Calculated properties

According to GGA-PBEsol, a neutral Rh-on-Si antisite in LaRhPdSi2 (I-4m2) (25-atom cell) has a DOS within ~0.4 eV of EF of 0.654 states/eV per atom. At the r²SCAN level, a neutral Ag vacancy in Mg6Ag2Ga (P-3m1) (36-atom cell) shows a DOS within ~0.4 eV of EF of 0.288 states/eV per atom. According to GGA-PBEsol, Sc3SiC (Pm-3m) has a DOS within ~0.4 eV of EF of 0.421 states/eV per atom, a polycrystalline shear modulus in the Voigt-Reuss-Hill approximation of 93.00 GPa, a Hill-averaged Young's modulus of 220.1 GPa, an elastic stiffness coefficient c11 of 273.3 GPa, an elastic stiffness coefficient c12 of 37.03 GPa and an elastic stiffness coefficient c44 of 79.20 GPa. According to HSE06, Ag substituting for Zn in MgNi4Zn (F-43m) (1 in 4) has a DOS within ~0.4 eV of EF of 0.613 states/eV per atom. According to HSEsol, Ba₂Pt₂InPbGe₄ (P4mm) has a DOS within ~0.4 eV of EF of 0.277 states/eV per atom. At the HSEsol level, N substituting for C in Ti6GaC (R-3) (1 in 4) shows a DOS within ~0.4 eV of EF of 0.571 states/eV per atom. At the r²SCAN level, CuMn₂Ge₂ (P2/c) shows a DOS within ~0.4 eV of EF of 0.443 states/eV per atom, a near-EF spin polarization of -9.41 % and a largest atomic spin magnetic moment of 3.083 μ_B. According to MS0, Au at the Ru position in Ti₃MoRu₂ (P4/mmm) (1/8 substitution) has a DOS within ~0.4 eV of EF of 0.636 states/eV per atom.